Calculated properties

compound  symmetry  case  observed  functional  remark  result
Ga3InAl2As6  #157  -  -  HSE06+D4  -  computed band gap 1.31 eV
B27 TiSi  -  -  formation enthalpy = -39.2 kcal/mol (orthorhombic)  PBE  doubtful: it includes the strain energy of another functional's geometry  formation energy from the elements -0.74 eV per atom
SnZrSi2O8  #71  -  -  rigid-ion Morse (force field)  -  volume 10.3 Å³/atom
AlLiF4(110) surface  #215  film 11.7 angstroms in thickness  -  AM05  doubtful  WF 9.66 eV